Simulation summary

The C_{B} defect in FeNiB (Pnma) (substituted fraction x = 1/8) was studied in GGA-PBEsol, where its ΔE_sub equals 1.59 eV.